Relaxed structures from a DFT study of the etch step *Ti + *OH + HBr(g) → *Ti-Br + H2O(g) (HBr turning OH into H2O; once the site has reacted with 1 HBr) on bare rutile TiO2(110)

They can include metastable forms and reference structures, such as a clean host or a free molecule. Learned potentials proposed many of the starting structures, and made any amorphous part.

A slab (Br2H12O77Ti36), relaxed in r2SCAN+rVV10 with the first 54 atoms held:
127
Lattice="10.9719 0 0 3.3121 10.4601 0 0 0 27.5" pbc="T T F"
H 0.693 0.504 6
H 3.074 2.247 6
H 5.455 3.991 6
H 7.835 5.734 6
H 10.216 7.477 6
H 12.597 9.221 6
H 6.201 1.511 6.433
O 2.484 1.582 6.391
O 4.865 3.325 6.391
H 8.581 3.255 6.433
H 10.962 4.998 6.433
O 7.245 5.068 6.391
H 2.371 6.741 6.433
O 9.626 6.812 6.391
H 4.751 8.485 6.433
O 12.007 8.555 6.391
H 7.132 10.228 6.433
O 3.415 10.299 6.391
O 6.676 0.872 7.001
O 9.057 2.615 7.001
O 11.438 4.358 7.001
O 2.846 6.102 7.001
O 5.227 7.845 7.001
O 7.608 9.588 7.001
Ti 0 0 8.27
Ti 5.486 0 8.27
O 9.032 0.152 8.27
O 4.321 1.591 8.27
Ti 2.381 1.743 8.27
Ti 7.867 1.743 8.27
O 11.413 1.895 8.27
O 6.701 3.335 8.27
Ti 4.761 3.487 8.27
Ti 10.247 3.487 8.27
O 2.821 3.639 8.27
O 9.082 5.078 8.27
Ti 1.656 5.23 8.27
Ti 7.142 5.23 8.27
O 5.202 5.382 8.27
O 11.463 6.821 8.27
Ti 4.037 6.973 8.27
Ti 9.523 6.973 8.27
O 7.583 7.125 8.27
O 2.871 8.565 8.27
Ti 6.417 8.717 8.27
Ti 11.903 8.717 8.27
O 9.963 8.869 8.27
O 5.252 10.308 8.27
O 6.676 0.872 9.538
O 9.057 2.615 9.538
O 11.438 4.358 9.538
O 2.846 6.102 9.538
O 5.227 7.845 9.538
O 7.608 9.588 9.538
O 2.395 1.74 10.292
O 4.796 3.49 10.297
O 7.161 5.221 10.314
O 9.526 6.953 10.298
O 11.917 8.714 10.292
O 3.327 10.457 10.303
Ti 3.63 2.634 11.414
Ti 10.695 7.805 11.414
Ti 1.226 0.861 11.465
O 4.752 1.033 11.537
O 2.424 4.186 11.542
O 11.876 6.25 11.537
O 3.285 8.008 11.544
O 9.571 9.422 11.542
Ti 13.113 9.561 11.465
O 5.669 9.754 11.544
O 8.639 0.701 11.562
Ti 6.693 0.864 11.578
O 11.018 2.443 11.562
O 7.129 2.759 11.573
Ti 6.032 4.397 11.579
Ti 11.445 4.351 11.578
O 9.512 4.504 11.573
O 4.797 5.936 11.56
Ti 8.283 6.054 11.578
O 7.188 7.687 11.56
Ti 9.075 2.601 11.744
Ti 2.862 6.085 11.672
Ti 5.241 7.835 11.668
Ti 7.625 9.581 11.671
O 2.406 1.733 12.824
O 4.767 3.465 12.829
O 7.158 5.224 12.843
O 9.556 6.972 12.829
O 11.919 8.699 12.824
O 3.325 10.455 12.834
O 6.681 0.86 13.519
O 11.458 4.358 13.519
O 2.845 6.114 13.522
O 5.221 7.865 13.519
O 7.607 9.602 13.522
O 9.073 2.606 13.602
Ti 10.954 0.036 14.628
Ti 2.406 1.739 14.612
Ti 4.784 3.49 14.622
Ti 9.525 6.962 14.621
Ti 11.912 8.7 14.612
O 9.045 0.121 14.9
O 4.298 1.618 14.946
Ti 7.726 1.648 14.873
O 11.451 1.883 14.9
O 6.689 3.34 14.944
O 2.874 3.604 14.937
Ti 10.392 3.6 14.873
O 9.093 5.1 14.944
O 5.213 5.335 14.887
O 11.457 6.86 14.946
O 7.637 7.11 14.887
O 9.993 8.817 14.936
Ti 1.734 5.269 15.002
Ti 4.054 7.003 14.989
O 2.85 8.623 14.958
Ti 6.396 8.719 14.988
O 5.215 10.355 14.958
Ti 8.749 10.407 15.002
Ti 7.136 5.253 15.142
O 6.651 0.836 16.046
O 11.491 4.38 16.046
O 2.887 6.12 16.081
O 5.242 7.837 16.066
O 7.589 9.564 16.081
Br 9.145 2.507 16.888
Br 7.053 5.366 17.503
